Calculated properties

## In2NiPd (P4/mmm)
LDA results
DOS within ~0.2 eV of EF: 0.363 states/eV per atom
Fermi-surface average of vF: 8.381 10⁵ m/s